First-principles data

Q: What does DFT (r2SCAN) give for KNa<sub>2</sub>P<sub>3</sub>O<sub>6</sub>N<sub>3</sub>H<sub>3</sub>·2H<sub>2</sub>O (#2)?
A: The elastic stiffness constant C<sub>24</sub> is -5.1 GPa, the elastic stiffness constant C<sub>25</sub> is -3.1 GPa, the elastic stiffness constant C<sub>26</sub> is -3.5 GPa, the elastic stiffness constant C<sub>34</sub> is 5.6 GPa, the elastic stiffness constant C<sub>35</sub> is -4.9 GPa and the elastic stiffness constant C<sub>36</sub> is -2.4 GPa.

Q: What does r2SCAN+rVV10 give for ordered Ba<sub>2.5</sub>Sr<sub>0.5</sub>Sb<sub>2</sub> (#12)?
A: The elastic stiffness constant C<sub>44</sub> is 10.1 GPa, the elastic stiffness constant C<sub>55</sub> is 9.5 GPa, the elastic stiffness constant C<sub>66</sub> is 16.1 GPa, the elastic stiffness constant C<sub>15</sub> is 1.8 GPa, the elastic stiffness constant C<sub>25</sub> is -0.8 GPa and the elastic stiffness constant C<sub>35</sub> is 1.1 GPa.

Q: What does DFT (r2SCAN) give for La3Pt4Ga7 (C2/m)?
A: The elastic stiffness constant C<sub>11</sub> is 142 GPa, the elastic stiffness constant C<sub>12</sub> is 74.3 GPa, the elastic stiffness constant C<sub>13</sub> is 70.1 GPa, the elastic stiffness constant C<sub>22</sub> is 163 GPa, the elastic stiffness constant C<sub>23</sub> is 94.8 GPa and the elastic stiffness constant C<sub>33</sub> is 142 GPa.

Task: estimate the r2SCAN+rVV10 result for SbAs<sub>3</sub>Se<sub>6</sub> (#11).
Answer: elastic stiffness constant C<sub>44</sub> 4.8 GPa, elastic stiffness constant C<sub>55</sub> 10.1 GPa, elastic stiffness constant C<sub>66</sub> 28.7 GPa, elastic stiffness constant C<sub>15</sub> 6.1 GPa, elastic stiffness constant C<sub>25</sub> 4.7 GPa and elastic stiffness constant C<sub>35</sub> -4.7 GPa

Task: estimate the r2SCAN+rVV10 result for CaMo<sub>6</sub>Te<sub>6</sub> (#174).
Answer: elastic stiffness constant C<sub>11</sub> 57.4 GPa, elastic stiffness constant C<sub>12</sub> 26.8 GPa, elastic stiffness constant C<sub>13</sub> 24.6 GPa, elastic stiffness constant C<sub>33</sub> 219 GPa and elastic stiffness constant C<sub>44</sub> 27.2 GPa

Task: estimate the DFT (r2SCAN) result for SrPtGa<sub>3</sub> (#63).
Answer: elastic stiffness constant C<sub>11</sub> 124 GPa, elastic stiffness constant C<sub>12</sub> 60.3 GPa, elastic stiffness constant C<sub>13</sub> 60.2 GPa, elastic stiffness constant C<sub>22</sub> 142 GPa, elastic stiffness constant C<sub>23</sub> 51.0 GPa and elastic stiffness constant C<sub>33</sub> 111 GPa

Task: estimate the r2SCAN+rVV10 result for C4H5N2SCl (Cmcm) (remark: elastically unstable).
Answer: elastic stiffness constant C<sub>44</sub> 3.1 GPa, elastic stiffness constant C<sub>55</sub> -0.7 GPa and elastic stiffness constant C<sub>66</sub> 4.0 GPa

Q: What does r2SCAN+rVV10 give for C<sub>18</sub>H<sub>12</sub>N<sub>2</sub>O<sub>4</sub>Zn (#2)?
A: The elastic stiffness constant C<sub>24</sub> is -3.0 GPa, the elastic stiffness constant C<sub>25</sub> is -2.5 GPa, the elastic stiffness constant C<sub>26</sub> is 14.0 GPa, the elastic stiffness constant C<sub>34</sub> is 0.4 GPa, the elastic stiffness constant C<sub>35</sub> is -23.6 GPa and the elastic stiffness constant C<sub>36</sub> is 0.1 GPa.